compound, space group, system, method, remark, result
Y4Ag2GaAl, R-3m, "(10-11) surface, ending in half a plane of Al over Y", r2SCAN, -, direction-averaged surface stress (tensile positive) 0.9 N/m
PdSrF4, I4/mcm, "(101)-oriented surface, F termination above Pd, from the bulk band edges", HSE06, -, EA 4.0 eV
MgBaSi, Pnma, "(101)-oriented surface, Ba termination above BaSi", r2SCAN, -, surface energy 0.5 J/m²
cubic barium zirconate, -, vanadium at the Zr position, HSE06, -, (+/0) thermodynamic transition level above the valence band edge 1.85 eV; (+/0) thermodynamic transition level below the conduction band edge 2.84 eV; (0/−) thermodynamic transition level above the valence band edge 2.57 eV; (0/−) thermodynamic transition level below the conduction band edge 2.12 eV; (−/2−) thermodynamic transition level above the valence band edge 3.88 eV; (−/2−) thermodynamic transition level below the conduction band edge 0.81 eV
Cs2NaErCl6, Fm-3m, "Ba on Cs's site, in the growth that favours it most", r²SCAN+rVV10 with HSE06 band edges, further charges may be stable, formation energy at the VBM for charge state +1 -4.26 eV; formation energy at the VBM for charge state 0 1.13 eV; formation energy at the VBM for charge state -1 8.44 eV
TiMg4N4, P-1, N self-interstitial, HSE06, further charges may be stable, (0/−) thermodynamic transition level above the valence band edge 1.93 eV; (0/−) thermodynamic transition level below the conduction band edge 0.85 eV
Ca2NiN2, I4/mmm, "neutral Ni vacancy, Ni-rich", r2SCAN, -, formation energy of the unrelaxed defect 3.68 eV
LiScO2, I41/amd, O vacancy, DD-RSH-CAM, further charges may be stable, (2+/+) thermodynamic transition level above the valence band edge 4.23 eV; (2+/+) thermodynamic transition level below the conduction band edge 3.22 eV; (+/0) thermodynamic transition level above the valence band edge 5.21 eV; (+/0) thermodynamic transition level below the conduction band edge 2.24 eV
L12 Al3Lu, -, "(111)-oriented surface, Al3Lu termination above Al3Lu", r2SCAN, -, surface energy 1.4 J/m²
Nb7S12, C2/m, "(001)-oriented surface, 3 S termination above 3 Nb", r²SCAN+rVV10, -, "Nb magnetic moment (topmost sites, within atomic spheres) 0.02 Bohr magnetons"
wurtzite AlN, P63mc, C on N's site next to Ca on Al's site, HSE06, C_N–Ca_Al(+4) may not be converged, binding energy for (C(N)–Ca(Al)) (q = +4) formed from C(N) (q = +3) + Ca(Al) (q = +1) (> 0 is attractive) 3.40 eV
marcasite iron ditelluride, -, "neutral Te vacancy defect, Te-rich", r2SCAN, -, formation energy E_f 2.6 eV
CmI3, R-3, -, r²SCAN+rVV10, -, total magnetic moment 0.00 μB per formula unit
MoPt2-type Pt2W, -, "(110)-oriented surface, Pt2W termination above Pt2W", r2SCAN, -, workfunction 5.3 eV
La3Mo4O16F, P-1, "F on O's site, site 2i at 0.45 0.83 0.0", r²SCAN with HSE06 band edges, -, "ZPL energy for hole capture by the 0 charge state 4.00 eV; lattice relaxation energy for hole capture by the 0 charge state 1.17 eV; average phonon energy for hole capture in charge state 0 79 meV; classical energy barrier for hole capture by multiphonon emission at charge 0 1.72 eV; E_em (radiative h⁺ capture, initial charge 0) 2.83 eV; luminescence band width at 300 K for capture of a hole by the defect with charge 0 0.75 eV"
C28H26Mn2N4O10, P-1, "(110)-oriented surface, H termination above MnCH", r²SCAN+rVV10, -, surface energy 0.3 J/m²
ferroelectric lithium tantalate, R3c, Ti at the Li position, r²SCAN with HSE06 band edges, -, N_unpaired (q = +3) 0.00; N_unpaired (q = +2) 1; N_unpaired (q = 0) 3; N_unpaired (q = -1) 0.00
Pt4Fe, I4/m, "(121)-oriented surface, Pt4Fe termination above Pt4Fe", r2SCAN, -, outward relaxation of surface Pt atoms relative to the slab center 0.00 angstrom; outward relaxation of surface Fe atoms relative to the slab center -0.12 angstrom
SrNi5P3, Cmcm, "neutral P vacancy, site 8f at 0 0.38 0.54, P-rich", r2SCAN, -, formation energy of the unrelaxed defect 3.22 eV; ΔM_net 0.0 Bohr magnetons
1:2 ordered perovskite barium magnesium tantalate, -, "O vacancy defect, Wyckoff 6i, at 0.17 0.83 0.68 in direct coordinates", r²SCAN with HSE06 band edges, further charges may be stable, N_unpaired (q = +2) 0.00; N_unpaired (q = +1) 1; N_unpaired (q = 0) 0.00
ZnTa2O6, Pbcn, "neutral Ta vacancy, site 4c at 0 0.44 0.25, Ta-rich", r2SCAN, -, formation energy of the unrelaxed defect 19.24 eV; ΔM_net 1 Bohr magnetons
CsNaTiO3, Cmcm, "F on O's site, site 8e at 0.29 0 0", r²SCAN with HSE06 band edges, -, "ZPL energy for hole capture by the 0 charge state 4.23 eV; lattice relaxation energy for hole capture by the 0 charge state 0.59 eV; average phonon energy for hole capture in charge state 0 74 meV; lower bound on the HR factor for hole capture at charge 0 8.0; classical energy barrier for hole capture by multiphonon emission at charge 0 5.63 eV; E_em (radiative h⁺ capture, initial charge 0) 3.64 eV"
HgRh2Se4, Fd-3m, Hg on Rh's site, r²SCAN with HSE06 band edges, further charges may be stable, zero-phonon energy for electron capture at a centre of charge 0 0.71 eV; lattice relaxation energy for electron capture by the 0 charge state 0.03 eV; photoluminescence peak energy for radiative recombination of a conduction-band electron with the defect in charge state 0 0.68 eV; photoluminescence linewidth at 300 K for recombination of a conduction-band electron with the defect in charge state 0 0.10 eV
CaAl1.5Ga2.5O7, C2/c, random alloy, HSE06, -, computed band gap 4.9 eV